Computed values

Formula	Symmetry	System	experimental value	Functional	Remark	Result
Ni₃AgCuIn₃	Pmm2	-	-	DFT (LDA)	-	electronic density of states near the Fermi level (within about 0.2 eV) 0.572 states/eV per atom
Ni₅GaP	P4/mmm	+1% equibiaxial strain in (100)	-	PET-OMAD-S (machine-learned potential)	-	V/N 11.3 Å3/atom
MoMg6	Fm-3m	-	-	PBEsol+DMFT	-	max. long-lived d moment (PM state) 0.583 μB; highest instantaneous on-site magnetic moment of the d electrons 1.880 μB; mass enhancement factor 1.199
Hf₂NbGe₂	P4/mbm	-	-	TPSS	-	V/N 18.0 Å3/atom
Hg₂Pt₂Ga	Immm	-	-	PET-MAD-S 1.6 (machine-learned potential)	-	shear modulus (VRH average) 23.32 GPa; VRH Young's modulus 65.34 GPa; ν (Hill average) 0.401; aggregate compressional wave velocity VP 3.063 km/s; shear sound speed (polycrystalline) 1.244 km/s; Debye temperature from elastic constants 157.2 K
ordered Cs₀.₅K₀.₅HCl₂	I422	-	-	DFT-HSE06	-	V/N 28.3 Å3/atom
Hf₂WS₅Te	P3m1	-	-	rVV10	-	shear modulus (VRH average) 24.60 GPa; VRH Young's modulus 61.21 GPa; C11 116.3 GPa; C12 26.21 GPa; C13 15.20 GPa; C33 48.12 GPa
CdPb₄Se₅	I4/mmm	-	-	DFT-HSE06	-	theoretical minimum direct band gap 1.077 eV; hole eff. mass (directional harmonic avg.) 0.224 m_0
potassium peroxide	Cmce	uniaxial [100] strain of -1.5%	-	DFT-r2SCAN	-	strain energy 0.795 meV atom⁻¹; longitudinal stress in uniaxial tension (+) or compression (−) -0.802 GPa
BiTe2	C2/m	-	-	DFT-r2SCAN	doubtful: the gap is so narrow that the bands may be crossed or inverted	theoretical electronic band gap 0.03 eV
LaGaB₂O₆	R-3	lattice parameters set to YGaB₂O₆ values	-	DFT-r2SCAN	-	shear modulus (VRH average) 59.15 GPa; VRH Young's modulus 162.7 GPa; C11 401.9 GPa; C12 199.0 GPa; C13 171.8 GPa
Sr₂LaFe₃O₉	P-3m1	under biaxial strain of +1% in the (0001) plane, other dimensions fixed	-	SevenNet-l3i5 (machine-learned potential)	-	strain energy 2.026 meV atom⁻¹; mean in-plane stress (negative in compression) 2.667 GPa
Al₅Sb₃Se₃	Pmm2	uniaxial [010] strain of +1.6%	-	DFT-r2SCAN	-	conduction-band effective mass 0.25 m_0
HgO	I4/mmm	-	HgO (Pnma): density 11.14 g/cm³ (298 K)	rev-vdW-DF2	-	crystallographic density Dx 12.28 g cm⁻³
YHf₂Al₄	I4/mmm	under biaxial strain of +1.6% in the (001) plane, other dimensions fixed	-	DFT-HSE06	-	electronic density of states near the Fermi level (within about 0.2 eV) 0.532 states/eV per atom
C₈H₄P₂	P2₁/c	-	-	DFT (LDA)	doubtful: it includes the strain energy of another functional's geometry	E_f 0.40 eV/atom